{"formula": "Ga dangling bond (backed by three As) with Ge in place of the Ga near the interface of Al2O3 on In0.5Ga0.5As(110)", "case": "0.8 Å into the In0.5Ga0.5As from interface 2, the lower (110) face of In0.5Ga0.5As against Al2O3", "xc": "DFT-HSE06", "remark": "one site in one model", "net spin polarization N↑ − N↓ in charge state +2 [μB]": 0.00, "Ge–As bond length, the shortest bond of the Ge atom, in charge state +2 [Å]": 2.389, "partial charge of the germanium atom from intrinsic atomic orbitals, charge state +2 [e]": 0.37}
{"formula": "near-interface C vacancy, SiO2 on the polar faces of 4H SiC, model no. 3", "case": "3.2 Å into the 4H-SiC from interface 2, the C face, (000-1), of 4H-SiC against SiO2, at a site bonded to 4 Si", "xc": "DFT-HSE06", "remark": "one site in one model; the carrier is trapped on other atoms nearby; involves a charge that breaks a bond of the interface's own", "net spin polarization N↑ − N↓ in charge state -1 [μB]": 1, "shortest Si–Si internuclear distance across the vacancy with defect charge q = -1 [Å]": 2.57, "maximum Hirshfeld spin moment on a single atom (C), charge state -1 [μB]": 0.51}
{"formula": "one H atom on free-standing graphene with a six-atom hole (one ring) whose 6 rim atoms each carry one H", "case": "where it lands", "xc": "rev-vdW-DF2 on r2SCAN+rVV10 geometries", "total magnetic moment [μB]": 0.99}
{"formula": "C substituting for O, with H added, near the a-SiO2/a-InGaZnO4 interface", "case": "6.7 Å into the amorphous InGaZnO4 from interface 2", "xc": "DFT-HSE06", "remark": "one site in one model", "net spin polarization N↑ − N↓ in charge state +4 [μB]": 1, "maximum Hirshfeld spin moment on a single atom (C), charge state +4 [μB]": 0.35}
{"formula": "missing nitrogen atom with 2 added fluorine atoms near the interface of Si3N4 with the polar faces of Al0.25Ga0.75N", "case": "1.2 Å into the amorphous Si3N4 from interface 1, the metal face, (0001), of Al0.25Ga0.75N against Si3N4", "xc": "DFT-HSE06", "remark": "one site in one model", "net spin polarization N↑ − N↓ in charge state +1 [μB]": 0.00}
{"formula": "C substituting for O, with H added, near the a-Al2O3/a-InGaZnO4 interface", "case": "1.2 Å into the amorphous InGaZnO4 from interface 1", "xc": "DFT-HSE06", "remark": "one site in one model; the passivant doesn't stay bonded at the defect; its depth differs with its charge", "net spin polarization N↑ − N↓ in charge state +7 [μB]": 0.00}
{"formula": "a-SiOₓ, x = 1.75, with a single La interstitial", "case": "charge +1, mean over cells", "xc": "DFT-r2SCAN", "remark": "the glass is a bond-switching model", "N↑ − N↓ in the initial state of migration [μB]": 0.0, "nearest-neighbor distance of La in the initial state of migration [Å]": 2.13, "initial-state strain energy of the glass matrix for migration [eV]": 8.68}
{"formula": "O vacancy with added H near the interface of orthorhombic Hf0.5Zr0.5O2(100) on amorphous SiO2", "case": "1.9 Å into the amorphous SiO2 from interface 1", "xc": "DFT-HSE06", "remark": "one site in one model", "net spin polarization N↑ − N↓ in charge state 0 [μB]": 1, "H–Si bond length, the shortest bond of the H atom, in charge state 0 [Å]": 1.478, "partial charge of the hydrogen atom from intrinsic atomic orbitals, charge state 0 [e]": -0.09, "maximum Hirshfeld spin moment on a single atom (Si), charge state 0 [μB]": 0.45}